Computed values

| compound | space group | method | crystallographic density Dx [g/cm³] | avg. NN distance rNN [angstrom] | unit-cell edge length a [angstrom] | unit-cell parameter c [angstrom] | Al-site bond length averaged over the 6 nearest neighbours [angstrom] |
|---|---|---|---|---|---|---|---|
| tetragonal Sr₂AlNbO₆ | P4/mmm | DFT (PBE) | 5.268 | 2.101 | 3.959 | 7.865 | 1.975 |